{"formula": "unsupported 5-cation-layer Hf0.5Zr0.5O2 (011) slab cleaved from the antipolar Pbca phase", "case": "10.0 x 5.2 x 5.1 Å reference cell for hkl, interleaved Hf and Zr planes, uncovered surfaces", "xc": "r2SCAN+rVV10", "remark": "not checked against measurements; it may have no barrier to the lower form; only metastable", "separation of cation layers 1 and 2 (layer 1 at the face with the higher vacuum level) [Å]": 1.642, "separation of cation layers 2 and 3 (layer 1 at the face with the higher vacuum level) [Å]": 1.841, "separation of cation layers 3 and 4 (layer 1 at the face with the higher vacuum level) [Å]": 1.866, "separation of cation layers 4 and 5 (layer 1 at the face with the higher vacuum level) [Å]": 1.654}
{"formula": "a free-standing (101) film of 3 cation layers cut from tetragonal (P42/nmc) ZrO2", "case": "indexed on a 3.6 × 3.6 × 5.2 Å cell, with 4 H2O taken up on each face per 45 Å² cell", "xc": "r2SCAN+rVV10", "remark": "not checked against measurements", "distance between cation planes 1 and 2, counting inward from the surface (average of top and bottom faces) [Å]": 3.003}
{"formula": "unsupported 3-cation-layer slab model of the brookite TiO2 (001) surface", "case": "hkl relative to a 9.2 Å × 5.4 Å × 5.1 Å cell, unpassivated", "xc": "r2SCAN+rVV10", "remark": "not checked against measurements; it may have no barrier to the lower form; only metastable", "distance between cation planes 1 and 2, counting inward from the surface (average of top and bottom faces) [Å]": 2.544}
{"formula": "m-HfO2 (001) slab in vacuum (P21/c, 6 cation layers)", "case": "HCl adsorbed on both faces, 1 per 26 Å² on each", "xc": "r2SCAN+rVV10", "remark": "not checked against measurements", "distance between cation planes 1 and 2, counting inward from the surface (average of top and bottom faces) [Å]": 2.548, "distance between cation planes 2 and 3, counting inward from the surface (average of top and bottom faces) [Å]": 2.581, "distance between cation planes 3 and 4, counting inward from the surface (average of top and bottom faces) [Å]": 2.579}
{"formula": "unsupported monoclinic θ-Al2O3(100) film (C2/m, 6 cation layers)", "case": "indexed using lattice parameters 11.8, 2.9 and 5.6 Å, 2×1 simulation cell, 5 H2O per 33 Å² added to each of the two surfaces", "xc": "r2SCAN+rVV10", "remark": "not checked against measurements; some molecules are loosely bound and turn easily; sensitive to the arrangement of H", "separation of cation layers 1 and 2 (layer 1 at the face with the higher vacuum level) [Å]": 2.842, "separation of cation layers 2 and 3 (layer 1 at the face with the higher vacuum level) [Å]": 2.870, "separation of cation layers 3 and 4 (layer 1 at the face with the higher vacuum level) [Å]": 2.842, "separation of cation layers 4 and 5 (layer 1 at the face with the higher vacuum level) [Å]": 2.871, "separation of cation layers 5 and 6 (layer 1 at the face with the higher vacuum level) [Å]": 2.843}
{"formula": "substrate-free GeO2 film (tetragonal rutile, P42/mnm) with (001) orientation and 7 layers of cations", "case": "uncovered surfaces", "xc": "r2SCAN+rVV10", "remark": "not checked against measurements", "distance between cation planes 1 and 2, counting inward from the surface (average of top and bottom faces) [Å]": 1.091, "distance between cation planes 2 and 3, counting inward from the surface (average of top and bottom faces) [Å]": 1.637, "distance between cation planes 3 and 4, counting inward from the surface (average of top and bottom faces) [Å]": 1.391}
{"formula": "free-standing (01-11) film of 6 cation layers cut from hexagonal (P-3m1) La2O3", "case": "indexed using lattice parameters 3.9, 3.9 and 6.1 Å, 2×1 simulation cell, 5 HF per 55 Å² added to each of the two surfaces", "xc": "r2SCAN+rVV10", "remark": "not checked against measurements", "distance between cation planes 1 and 2, counting inward from the surface (average of top and bottom faces) [Å]": 3.206, "distance between cation planes 2 and 3, counting inward from the surface (average of top and bottom faces) [Å]": 3.087, "distance between cation planes 3 and 4, counting inward from the surface (average of top and bottom faces) [Å]": 2.957}
{"formula": "a free-standing (11-20) film of 4 cation layers cut from α (corundum, R-3c) Ga2O3", "case": "indexed on a 5.0 × 5.0 × 13.4 Å cell, bare", "xc": "r2SCAN+rVV10", "remark": "not checked against measurements; it may have no barrier to the lower form; only metastable", "separation of cation layers 1 and 2 (layer 1 at the face with the higher vacuum level) [Å]": 2.482, "separation of cation layers 2 and 3 (layer 1 at the face with the higher vacuum level) [Å]": 2.508, "separation of cation layers 3 and 4 (layer 1 at the face with the higher vacuum level) [Å]": 2.578}
{"formula": "free-standing (110) film of 10 cation layers cut from zinc blende (F-43m) ZnO", "case": "hkl relative to a 4.5 Å × 4.5 Å × 4.5 Å cell, unpassivated", "xc": "r2SCAN+rVV10", "remark": "not checked against measurements", "distance between cation planes 1 and 2, counting inward from the surface (average of top and bottom faces) [Å]": 1.327, "distance between cation planes 2 and 3, counting inward from the surface (average of top and bottom faces) [Å]": 1.680, "distance between cation planes 3 and 4, counting inward from the surface (average of top and bottom faces) [Å]": 1.577, "distance between cation planes 4 and 5, counting inward from the surface (average of top and bottom faces) [Å]": 1.625, "distance between cation planes 5 and 6, counting inward from the surface (average of top and bottom faces) [Å]": 1.594}
{"formula": "cubic MgO (100) slab model (rock salt, Fm-3m, 8 cation layers, no substrate)", "case": "2 adsorbed HCl per face in a 2×2 cell (35 Å²)", "xc": "r2SCAN+rVV10", "remark": "not checked against measurements; sensitive to the arrangement of H", "separation of cation layers 1 and 2 (layer 1 at the face with the higher vacuum level) [Å]": 2.180, "separation of cation layers 2 and 3 (layer 1 at the face with the higher vacuum level) [Å]": 2.082, "separation of cation layers 3 and 4 (layer 1 at the face with the higher vacuum level) [Å]": 2.097, "separation of cation layers 4 and 5 (layer 1 at the face with the higher vacuum level) [Å]": 2.093, "separation of cation layers 5 and 6 (layer 1 at the face with the higher vacuum level) [Å]": 2.097, "separation of cation layers 6 and 7 (layer 1 at the face with the higher vacuum level) [Å]": 2.089}
{"formula": "freestanding (11-20)-oriented film of wurtzite GaN (P63mc, 10 cation layers thick)", "case": "uncovered surfaces", "xc": "r2SCAN+rVV10", "remark": "not checked against measurements", "distance between cation planes 1 and 2, counting inward from the surface (average of top and bottom faces) [Å]": 1.338, "distance between cation planes 2 and 3, counting inward from the surface (average of top and bottom faces) [Å]": 1.657, "distance between cation planes 3 and 4, counting inward from the surface (average of top and bottom faces) [Å]": 1.572, "distance between cation planes 4 and 5, counting inward from the surface (average of top and bottom faces) [Å]": 1.598, "distance between cation planes 5 and 6, counting inward from the surface (average of top and bottom faces) [Å]": 1.587}